Calculated properties

According to r²SCAN ΔSCF on r²SCAN+rVV10 geometries, a Mo atom (bonded to 2 O and 2 Cl, and to Cu of the surface) of intact adsorbed MoO2Cl2 on bare Cu(100) (coverage 0.99 per nm²) (remark: its lab check passed, but had no case like this; its calibration, in a metal, may not carry over; at best metastable, as a reacted form is lower; less sure for a transition metal in a compound) has a core-level Mo 3d5/2 binding energy (from the Fermi level, calibrated to one measured line) of 229.68 eV.

At the HSE06 + transition-state theory with r²SCAN prefactors level, interstitial H in amorphous In-Ga-Sn-Zn oxide (In:Ga:Sn:Zn = 2:1:1:2) (145-atom sample no. 3) (remark: a learned potential made the glass; the activation energy is too high, to judge by measurements on In-Ga-Zn oxides) shows an activation energy of the defect's diffusivity (charge +1, 100 to 400 °C) of 0.97 eV and a log10 of the diffusivity's Arrhenius prefactor in cm²/s (charge +1, 100 to 400 °C) of -1.6.

According to ωB97M-V//ωB97X-D3(BJ), the gas-phase dissociation Ru(vtms)(CO)3⁻ (rearranged) → Ru(CO)3⁻ + SiMe3(vinyl) (vtms: vinyltrimethylsilane) (remark: not checked against measurements) has a dissociation energy at 0 K of 1.73 eV.

According to r²SCAN+rVV10//rev-vdW-DF2, the reaction Al(dmap)(CH3)2* → Al(dmap)(CH3)* + CH3* on Al-terminated Ni2Al3(10-11) (dmap: 1-dimethylamino-2-propoxide) (remark: this method puts whole depositions too far uphill) has a reaction energy (each species adsorbed separately) of -0.80 eV.

At the r2SCAN level, the fluorine–silicon complex (F_O–Si_Hf) in hafnon (hafnium(IV) silicate) (lowest-energy configuration for each charge state) (remark: not checked against measurements) shows a relaxation volume (charge 0) of 2.1 Å³.

According to r²SCAN-D4//ωB97X-D3(BJ), the pre-reaction complex of the gas-phase ligand exchange Nb(CH₃)Cl₄ + Al(CH₃)₃ → Nb(CH₃)₂Cl₃ + Al(CH₃)₂Cl (spin multiplicity 1) (remark: not checked against measurements) has an enthalpy at 298 K relative to the separated reactants of -27.9 kJ/mol.

At the HSE06 level, Y on Al's site next to a vacancy of O in α-Al2O3 (R-3c) (net spin 0 μB at charge +2 and 1 μB at charge +1, in a metastable form at charge +2) (remark: such energies were too low in their lab check) shows a vertical emission energy if radiative (electron capture at charge +2) of 3.44 eV, a vertical photoionization energy (electron release from charge +1) of 6.20 eV, a vertical emission energy if radiative (hole capture at charge +1) of 1.91 eV and a vertical photoionization energy (hole release from charge +2) of 4.67 eV.

According to PBEsol, the band of the O-H stretch of OH bonded to Hf (the highest in wavenumber of 3 such; one mode per cell) at the reacting site before the step Hf-O-H* + AlMe3 → Hf-O-AlMe2* + CH4 (earlier: HfCl4 binds at O-H and loses Cl as HCl, then H2O replaces the grafted group's Cl with OH, releasing HCl (three times)) on α-cristobalite SiO2(101) with 4.9 single silanols per nm² (1.6 nm² cell) (remark: such values missed their lab check in r2SCAN+rVV10) has a harmonic wavenumber of 3828 cm-1.

According to r2SCAN, a vanadium dopant on an aluminum site in aluminium nitride (AlN) (lowest-energy configuration for each charge state) (remark: not checked against measurements) has a lowest principal value of the elastic dipole (positive if it expands the crystal) (charge +2, Fermi level at the valence band top) of -3.8 eV, a middle principal value of the elastic dipole (positive if it expands the crystal) (charge +2, Fermi level at the valence band top) of -3.8 eV and a highest principal value of the elastic dipole (positive if it expands the crystal) (charge +2, Fermi level at the valence band top) of 12.1 eV.

According to rev-vdW-DF2, the band of the scissor of BH2 bonded to two Ge (one mode per cell) at the reacting site after the step BH3(g) → BH2* + H* (at the two atoms of one dimer (bare Ge and bare Ge)) on clean Si(001)-2×1 (2.4 nm² cell) (remark: not checked against measurements; the product may have lower forms) has an infrared intensity (per cell, field normal to the surface) of 9.9 km/mol.

According to r2SCAN, an O atom (bonded to 2 In and 2 Zn; 2.56 Å from the defect) at interstitial H (charge +1; as a hydroxyl; nearest metals Zn at 2.3 Å, Zn at 2.5 Å, In at 2.6 Å, In at 2.8 Å and In at 2.8 Å) in amorphous In-Ga-Zn oxide (In:Ga:Zn = 3:1:1) (remark: not checked against measurements; a learned potential made the glass; includes a lasting rearrangement of the glass; without the cell's charged background, about 0.2 eV higher per unit of positive charge; with the core hole its sign may differ) has an initial-state O 1s binding-energy shift (relative to its element's mean in the defect-free film) of 0.03 eV and an initial-state O 1s binding-energy shift (relative to the same atom without the defect) of -0.21 eV.

According to DD-r²SCAN, the nitrogen–yttrium complex (N_O–Y_Hf) in ordered Hf₀.₅Zr₀.₅O₂ (Pc) (ordered phase of the alloy, minimum-energy defect configuration at each q) (remark: not checked against measurements) has a relaxation volume (charge +3, Fermi level at the valence band top) of 14.2 Å³ and a relaxation volume (charge +3, Fermi level at the conduction band bottom) of 20.7 Å³.

According to binary-encounter-Bethe (BEB) theory on G0W0 levels//ωB97X-D3(BJ), gaseous Ir(hfac)(C2H4)2 (name: bis(ethylene)(hexafluoroacetylacetonato)iridium) (remark: not checked against measurements) has a peak total electron-impact ionization cross section of 36.6 Å² and an electron energy at the peak of the ionization cross section of 88 eV.

According to PBEsol, a tungsten dopant on a gallium site (W_Ga) in gallium(III) antimonide (GaSb) (defect charge +1, spin magnetic moment 2 μ_B) has a distance from W to Sb (the 4 nearest Sb) of 2.63 Å.

At the ωB97M-V/SMD//B3LYP-D4 level, the first transition state in the aqueous cleavage of the Si-Si bond of Si(SiH3)F2-SiH3 (a cluster model of silicon) by F⁻ (2 further explicit waters, etchant at 1 mol/L, associative path; at this point: Si-F forms) shows a Si-Si Wiberg bond order (bond to the leaving group) of 0.90, an intrinsic atomic orbital charge on the central Si of 1.20 e, an intrinsic atomic orbital charge on the leaving Si of 0.29 e and a Si-F Wiberg bond order (forming bond) of 0.14.

At the LC-ωPBE-D3(BJ)/SMD//B3LYP-D4 level, Ge–O bond cleavage in Ge(OH)₃-OSiH₃ (a cluster model of SiGe oxide) by H₃PO₄ in aqueous solution (microsolvated by 6 extra waters, 1 mol/L etchant, associative route) (remark: this method missed its lab check; the change with temperature is unreliable) shows a log10 of the Eyring rate per bond in s⁻¹ (80 °C, 1 mol/L of etchant) of 3.1 and a log10 of the Eyring rate per bond in s⁻¹ (160 °C, 1 mol/L of etchant) of 2.7.